Calculated properties

formula & space group & case & functional & remark & result \\
\hline
thermal ALD of TaN on N-terminated ε-TaN(10-11) from Ta(N(CH3)2)5, then N2H4 & - & doses: 10 Pa for 2 s then 100 Pa for 10 s, with 5 s purges & a mean-field microkinetic model on rev-vdW-DF2 (worse than guessing on published processes) & this model missed its lab check; the model lacks some of a nitride's states, so a lack of growth may be false; the model has no sink for the precursor's carbon, so any that stays limits growth; no growth of TaN, with solid C favoured; that may be false, as this functional puts deposition too far uphill; the amount may depend on the film's assumed reach & net N growth per cycle at 300 °C 0.00 atoms/nm²; net Ta growth per cycle at 300 °C 0.00 atoms/nm² \\
GaN & - & Sr-for-Ga substitution, charge +1, spin 1, about Cs symmetry, nucleus: Ga with 4 N at 1.91 to 1.96 Å, 1.96 Å from the atom with the most spin, mean of 2 alike & HSE06 & the isotropic part lacks core polarization & gallium-69 contact hyperfine constant -44.5 MHz; axial hyperfine coupling constant b of ⁶⁹Ga (with A∥ = a + 2b) -0.66 MHz \\
N on O's site near the interface of amorphous Al2O3 on amorphous InGaZnO4 & - & 1.4 Å into the amorphous Al2O3 from interface 2, at a site bonded to 3 Al, Fermi level at the VBM of amorphous InGaZnO4, against N2 molecules and O2 molecules & HSE06 & one site in one model; includes a wider rearrangement of the stack; not converged with the cell's size; an unsure charge correction; not checked against measurements & defect formation energy in charge state +5 -2.83 eV; defect formation energy in charge state +4 -1.49 eV \\
rhenium cluster (n = 3) on a monolayer MoS$_2$ support & - & lowest form found, unreacted with the surface & r2SCAN+rVV10 & this method missed its lab check; the intact adatom is only metastable; rests on an intact structure that is metastable against reacting with the surface & E$_b$ = [n E$_{adatom}$/slab − E$_{cluster}$/slab − (n − 1) E$_{slab}$]/n 2.15 eV \\
a regular O atom near the interface of amorphous Al2O3 on SnO(001) & - & 2.6 Å into the amorphous Al2O3 from interface 2, total charge +1, reaction: O-H → H on another O, sought towards the channel's middle & HSE06+D3(BJ) + transition-state theory with a kT/h prefactor & one path at one site in one model; not checked against measurements & base-10 logarithm of the reverse rate constant (s⁻¹) including zero-point energy at 125 °C -1.3; base-10 logarithm of the reverse rate constant (s⁻¹) including zero-point energy at 400 °C 4.8 \\
amorphous oxide of In and Zn in the atomic ratio 5:1 & - & In atom (bonded to 5 O; 3.16 Å from the defect) at interstitial H (charge -1; as H on metal; nearest metals In at 1.8 Å, In at 2.1 Å, In at 2.8 Å, In at 3.1 Å and In at 3.2 Å) & LAK on r2SCAN geometries & such values missed their lab check, which had only other elements; a learned potential made the glass; usually not the lowest form at this charge; the sign means little, as η is near 1 & indium-115 quadrupolar coupling C_Q 150 MHz \\
the third transition state in the aqueous cleavage of the Si-O bond of SiF3-OTi(OH)3 (a cluster model of a silicate of Ti) by water (helped by H3PO4) & - & 3 further explicit waters, etchant at 1 mol/L, associative path; at this point: Si-O forms & ωB97M-V/SMD//B3LYP-D4 & - & bond order (Wiberg) of the Si–O linkage to the departing fragment 0.60; IAO partial charge of the central Si 2.00 e; IAO charge on the leaving O -0.77 e; bond order (Wiberg) of the nascent Si–O bond 0.04 \\
AlN & - & Ag-for-Al substitution, charge -2 & r2SCAN + T-matrix & not checked against measurements; the defect's scattering is probably a little low; a charged defect's resonance can depend on the cell's size & first (lowest) phonon-scattering resonance frequency, from phase shifts, whether sharp or broad 2.5 THz \\
amorphous oxide of Ga and Zn in the atomic ratio 2:1 & - & Ga atom (bonded to 4 O; 2.69 Å from the defect) at interstitial H (charge -1; as a hydroxyl; nearest metals Ga at 2.4 Å, Ga at 2.4 Å, Ga at 2.7 Å, Zn at 2.8 Å and Ga at 3.1 Å) & r²SCAN & not checked against measurements; a learned potential made the glass; metals trap two of the electrons; includes a lasting rearrangement of the glass; without the cell's charged background, about 0.2 eV higher per unit of positive charge; with the core hole its sign may differ & Ga 1s binding energy shift in the initial-state approximation, relative to the Ga mean in the pristine film 0.15 eV; initial-state Ga 1s core-level binding energy shift relative to the same atom in the defect-free structure 0.25 eV \\
amorphous 2:1:2 indium-gallium-zinc oxide & - & O atom (bonded to 1 In, 1 Ga and 2 Zn; 3.70 Å from the defect) at an O vacancy (charge +2; the missing O was bonded to 2 In and 1 Zn; nearest metals In at 2.2 Å, In at 2.3 Å, Zn at 2.5 Å, Zn at 2.9 Å and Ga at 3.5 Å) & r²SCAN & not checked against measurements; a learned potential made the glass; without the cell's charged background, about 0.2 eV higher per unit of positive charge; with the core hole its sign may differ & O 1s binding energy shift in the initial-state approximation, relative to the O mean in the pristine film 0.42 eV; initial-state O 1s core-level binding energy shift relative to the same atom in the defect-free structure 0.13 eV \\
PtAl$_2$ & Fm$\bar{3}$m, no. 225 & fluorite-type structure, under a constant hydrostatic tension of 2 GPa, in shear on (001) along [110], other stresses relaxed, stress and strain counted from the hydrostatic state & r²SCAN & past the first instability in r2SCAN & ε$_⊥$ (normal to the slip plane) at shear strain γ = 35% -9.6 %; ε$_⊥$ (normal to the slip plane) at shear strain γ = 38.5% -9.9 %; ε$_⊥$ (normal to the slip plane) at shear strain γ = 42% -9.2 %; ε$_⊥$ (normal to the slip plane) at shear strain γ = 43.8% -8.6 %; ε$_⊥$ (normal to the slip plane) at shear strain γ = 45.5% -8.1 % \\
rearranged form of amorphous SiO2 with free OH, then modified (added HCl: 0.7 per nm²) & - & recoil ejection of Cl from the surface, kick along the outward normal to the Cl atom, which has 1 Cl-Si bond to the surface and lies 0.33 Å below the highest atom, 1.45 nm² cell at 0 K & r2SCAN molecular dynamics & not checked against measurements; a learned potential made the glass & outward kinetic energy of the emitted chlorine atom far from the surface, estimated for a recoil of 6.906 eV 0.35 eV; outward kinetic energy of the emitted chlorine atom far from the surface, estimated for a recoil of 7.35 eV 0.84 eV \\
Al(hfac) adsorbed on Al-terminated θ-CuAl2(001) precovered with 8.2 F per nm² & - & 1.83 nm² cell, hfac: hexafluoroacetylacetonate & rev-vdW-DF2 & the surface itself rearranges; may include a further rebuilding of the surface & shortest Al-Cu distance (adsorbate Al, surface Cu) 2.56 Å; shortest bond between an Al atom of the adsorbate and an Al atom of the surface 2.84 Å; shortest O-Al distance (adsorbate O, surface Al) 1.92 Å; maximum Al–O bond distance in the adsorbate 1.91 Å; maximum O–C bond distance in the adsorbate 1.38 Å; longest intra-adsorbate C-C bond length 1.51 Å \\
aqueous-phase intermediate in acid hydrolysis of the Si-Ge bond of cluster SiH(OH)$_2$-GeH$_3$ (SiGe model) with H$_3$O⁺ & - & 3 further explicit waters, etchant at 1 mol/L, direct path with no adduct; at this point: with the bond broken and a new group on the center & ωB97M-V/SMD//B3LYP-D4 & - & IAO partial charge of the central Si 1.70 e; IAO charge on the leaving Ge -0.30 e \\
reaction SiH3CH3* → CH3* + SiH3* on Si-terminated PtSi(011) (axes b < a < c) precovered with 6.3 Cl per nm² & - & 1.58 nm² cell & r2SCAN+rVV10//rev-vdW-DF2 & the same calculation in rev-vdW-DF2 missed its lab check on clean surfaces' barriers; only an estimate, as no saddle converged & apparent activation energy relative to the gas-phase reactant 1.93 eV \\
amorphous oxide of Ga and Zn in the atomic ratio 1:2 & - & Zn atom (neighbours O at 1.87, 1.88 and 1.99 Å; nearest metal Zn at 2.84 Å; 2.83 Å from the defect) at an O vacancy (charge +2; the missing O was bonded to 2 Ga and 1 Zn; nearest metals Zn at 2.8 Å, Ga at 2.9 Å, Ga at 3.0 Å, Zn at 3.0 Å and Ga at 3.3 Å) & LAK on r2SCAN geometries & such values missed their lab check; a learned potential made the glass; includes a lasting rearrangement of the glass & C_Q(⁶⁷Zn) 53.0 MHz; EFG tensor asymmetry 0.49 \\
InP & - & O-for-P substitution, charge 0, Td symmetry, atom: the defect's O, with 4 In as neighbours & r²SCAN & may depend on the cell's size and k-points & on-site IFC along the stiffest principal axis (rest of the lattice fixed) 3.45 eV/Å²; on-site force constant along the intermediate principal axis (all other atoms fixed) 3.42 eV/Å²; lowest eigenvalue of the single-atom Hessian (all other atoms frozen) 3.39 eV/Å² \\
monoclinic ZrO$_2$ & - & N-for-O substitution, on the O site with 3 Zr neighbours at a mean 2.09 Å, net spin 0 μB at charge +3 and 1 μB at charge +2, in a metastable form at charge +3 & r²SCAN & one charge is never the lowest (negative U); a lower electronic state was found; the host also self-traps holes; such barriers missed their lab check, and real ones can be far lower & ΔE$_b$ for hole capture, q = +2 (classical, from potential energy curves along the configuration coordinate) 0.25 eV; E$_b$ (Marcus), hole capture, q = +2 0.24 eV \\
reaction Si2H6* → SiH3SiH2* + H* on Si-terminated MnP-type RhSi(011) (axes b < a < c) precovered with 4.4 PF3 per nm² & - & 1.58 nm² cell & harmonic transition-state theory on optB88-vdW//rev-vdW-DF2 & the same calculation in rev-vdW-DF2 missed its lab check on clean surfaces' barriers; any barrier to entering the layer is left out & log10 of the reactive sticking coefficient at 300 °C, neglecting site blocking by the layer -2.5 \\
H-saturated diamond(111) with a single H bonded to each surface C atom & - & ordered monolayer of the alkene C10H20 (C-H* + R-CH=CH2 → C-CH2CH2R*, R = octyl), 5.21 molecules per nm², 2 per cell & r2SCAN+rVV10 on rev-vdW-DF2 geometries & not checked against measurements & average reaction energy per adsorbate (uncoated surface and gas as reference, negative = favourable) -1.03 eV \\
amorphous oxide of Ga and Zn in the atomic ratio 1:1 & - & O atom (of a hydroxyl; neighbours Ga at 1.89 Å (which has 4 O), Zn at 2.01 Å (4 O), Zn at 2.25 Å (4 O); H at 1.011 Å; 1.01 Å from the defect) at interstitial H (charge +1; as a hydroxyl; nearest metals Ga at 2.3 Å, Zn at 2.4 Å, Zn at 2.5 Å, Ga at 2.7 Å and Ga at 2.8 Å) & LAK with a full core hole on r2SCAN geometries & such values missed their lab check; a learned potential made the glass & ΔE$_{onset}$ (O K-edge XAS, relative to the same atom without the defect) 1.85 eV; O K-edge XAS centroid shift vs. the same atom in the defect-free structure 1.08 eV \\
HF* on CsCl-structured RuSi(110), Ru/Si-terminated, precovered with 15.4 F nm⁻² & - & 0.97 nm² cell & RPBE//rev-vdW-DF2 & the same calculation in rev-vdW-DF2 missed its lab check on clean surfaces; the surface itself rearranges; the layer rearranges into a lower form than its reference; an adsorbed state may be short-lived; the layer has a lower arrangement that the search missed; the search may have missed a lower arrangement of the layer; may include a further rebuilding of the surface; the layer is metastable & binding energy to the surface (negative if bound) 0.03 eV; ΔE$_{ads}$ relative to the clean surface (positive = weaker adsorption) 0.08 eV \\
Cu & Fm$\bar{3}$m, no. 225 & suspended (111)-oriented film, 3.1 nm in thickness,, 15 atomic layers, with 9 O atoms/nm² adsorbed in an ordered layer on the top face, 300 K, current along [10-1] & PBEsol on rescaled r2SCAN geometries & not checked against measurements; functionals differ widely on its moments & ballistic conductance per unit width 34.6 G₀/nm; ballistic electrical conductance divided by cross-section area 0.868 ×10¹⁵ S/m²; bulk-normalized ballistic conductance per area 0.734; conductivity relative to bulk at the same constant relaxation time 0.555; fraction of the adsorbate-free film's ballistic conductance along the same lattice direction 0.738 \\
amorphous 2:1:3 indium-gallium-zinc oxide & - & O atom (of those within 4 Å) whose 1s level changes most at an O vacancy holding one H (charge -1; with two electrons trapped on metals) & r²SCAN & such values missed their lab check; a learned potential made the glass; most sites may ionize in a larger cell; some sites aren't minima in HSE06; some sites include a lasting rearrangement of the glass; most sites are probably less stable than at charge +1 & ¹⁷O C_Q magnitude (mean of 25 sites) 3.39 MHz; smallest magnitude of C_Q = e²qQ/h for ¹⁷O among 25 sites 1.45 MHz; largest absolute ¹⁷O NQCC (C_Q) of 25 oxygen sites 5.86 MHz; 1σ width of the distribution of oxygen-17 quadrupolar coupling (C_Q) magnitudes over 25 sites 1.26 MHz; mean ¹⁷O abs(C_Q), 3 sites bonded to 1 In, 1 Ga and 2 Zn 2.48 MHz; site-averaged magnitude of C_Q for ¹⁷O coordinated to 1 In and 2 Zn (5 sites) 4.40 MHz \\
Al-substituted m-phase ZrO$_2$ (P21/c) with an Al cation fraction of 12.5% and a compensating O-vacancy fraction of 3.12% & - & clamped to the polar phase's (111) plane at +2% biaxial strain, in its own lowest orientation, one quasi-random Zr28Al4O62 cell & r2SCAN+rVV10 & - & average volume per cation 33.55 Å3; mean in-plane stress (tensile positive) 1.5 GPa \\
a-Al$_2$O$_3$ on a-InGa$_3$Zn$_2$O$_8$ & - & O atom (bonded to 3 Al at 1.78 to 1.81 Å; 2.6 Å from the defect's centre; 5.3 Å into the amorphous Al2O3 from the other interface) at an O vacancy with added N (charge -1; 5.4 Å into the amorphous Al2O3 from the interface) in a stack & PBEsol ΔSCF on HSE06 geometries & atoms' shifts narrowly missed their lab check; one small model of the interface; includes a wider rearrangement of the stack & O 1s BE shift (reference: mean peak position inside the amorphous Al$_2$O$_3$, defect absent) -0.37 eV; O 1s initial-state shift with respect to the average binding energy in the interior of the amorphous Al$_2$O$_3$ without the defect -0.40 eV; total minus initial-state O 1s BE shift, both measured from the mean line inside the amorphous Al$_2$O$_3$ with the defect absent 0.03 eV \\
individual Co adatom on Rh(111) at +1.5% (tensile) in-plane biaxial strain & - & - & transition-state theory on PBEsol & not checked against measurements & site-to-site jump frequency per path along the easiest direction at 25 °C 2.3e+08 s⁻¹; site-to-site jump frequency per path along the easiest direction at 100 °C 1.6e+09 s⁻¹; site-to-site jump frequency per path along the easiest direction at 250 °C 1.4e+10 s⁻¹; site-to-site jump frequency per path along the easiest direction at 400 °C 4.8e+10 s⁻¹ \\
Si–O bond cleavage in Si(OH)$_2$F-OSiH$_3$ (a cluster model of SiO$_2$) by HF$_2$⁻ in aqueous solution & - & 2 further explicit waters, etchant at 1 mol/L, associative path & PBE0-D3(BJ)/SMD//B3LYP-D4 & this method missed its lab check; in ωB97M-V/SMD it lies below a neighboring minimum, so is no barrier from that side; the vibrations don't confirm a saddle & relative Gibbs energy of TS2 (hydrogen transfer, 25 °C, separated reactants as zero) 25.8 kJ mol⁻¹ \\
short-circuited Mo(110)/Pca2_1-Hf$_{0.5}$Zr$_{0.5}$O$_2$(001)/Mo(110) heterostructure & - & 8 cation planes thick, ordered alloy, bcc Mo strained to fit the film, abrupt single-domain model, polarization counted from cubic fluorite, with 1/2 O removed and 1/2 F added for each outermost cation at its top interface, polarized toward the top interface & RPBE on r2SCAN+rVV10 geometries & not checked against measurements & internal electric field along the film normal (positive along the polarization) 0.3 MV/cm \\
Si & - & interstitial C atom next to N at a substitutional site, net spin 1 μB at charge 0 and 0 μB at charge -1 & HSE06 & such energies were too low in their lab check & vertical excitation energy from the defect level to the CBM, initial charge state -1 0.33 eV; vertical photoluminescence energy for hole capture at charge -1 0.81 eV; Franck-Condon photoionization energy for hole release from charge 0 1.14 eV \\
SiCl$_4$ adsorbate on the NiSi(111) slab with mixed Ni–Si termination and a pre-existing Cl adlayer of 6.9 atoms/nm² & - & 1.16 nm² cell & rev-vdW-DF2 & - & net Bader charge of the adsorbate 0.00 e; adsorption-induced work function shift Δφ -0.04 eV; highest unscaled harmonic adsorbate frequency ω$_{max}$ 591 1/cm \\
reaction HI* → H* + I* on Ir(111) precovered with 1.9 (MeCp) per nm² & - & 1.61 nm² cell & r2SCAN+rVV10//rev-vdW-DF2 & the same calculation in rev-vdW-DF2 missed its lab check on clean surfaces' barriers; any barrier to entering the layer is left out; the saddle is mainly another motion than the bond's breaking & apparent activation energy relative to the gas-phase reactant -0.39 eV \\